First-principles data

When the (10-13) surface of ScNbN2 (P63/mmc) is calculated with DFT-r2SCAN, the E_surf is 2.61 J m-2.
When BiScS3 (Pnma) is calculated with HSE06+D3, the average volume per atom is 22.1 Å³/atom.
When triclinic Cu8HgCd15In7BS32 (P1, No. 1) is calculated with DFT-HSE06, the net magnetic moment μ is 0.00 μB per atom.
We ran DFT-HSE06 on monoclinic NaLa23V7O44(PO4) (Pm, No. 6) and found that its density is 5.70 g cm⁻³ and its energy relative to competing phases is 69 meV atom⁻¹.
We ran DFT-r2SCAN on hexagonal zirconium dialuminide (P6/mmm, No. 191) and found that its bulk modulus is 115 GPa.
When Ba2ScReO6 (Fm-3m) is calculated with DFT-r2SCAN, the bulk modulus is 166 GPa.
When monoclinic KLa4Ti12Bi18 (C2/m, No. 12) is calculated with r2SCAN+rVV10, the average volume per atom is 25.9 Å³/atom.
We ran DFT-r2SCAN on orthorhombic RbCu2VS4(010) (Ama2, No. 40) and found that its E_surf is 0.15 J m-2.
When triclinic PtAl7F24 (P-1, No. 2) is calculated with r2SCAN0 (remark: the magnetic order is undecided), the net magnetic moment μ is 0.03 μB per atom.
When Na_Be in monoclinic LiBe2InTe4 (Pc, No. 7) is calculated with r2SCAN, against HSE06's band edges, the ionization energy of the deepest defect level, measured from the nearer band edge is 0.28 eV and the acceptor ionisation energy (EA − EV) is 0.28 eV.
We ran DFT-r2SCAN on LaFe2Ge2 (I4/mmm) and found that its bulk modulus is 98 GPa.
When monoclinic BiMg8RhSn14O40 (Pm, No. 6) is calculated with DFT-r2SCAN, the bulk modulus is 149 GPa.
We ran DFT-r2SCAN on Au2Ti6N5 (R-3m) and found that its energy relative to competing phases is 25 meV atom⁻¹.
We ran r2SCAN+rVV10 on trigonal In2GaTe3(0001) (P-3m1, No. 164) and found that its E_surf is 0.13 J m-2.
When InAl7Sb8 (C2) is calculated with HSE06 with spin-orbit coupling, the decrease in the HSE06 bandgap on including SOC is 0.23 eV.
When monoclinic Sc2Te (C2/m, No. 12) is calculated with r2SCAN+rVV10, the average volume per atom is 26.2 Å³/atom.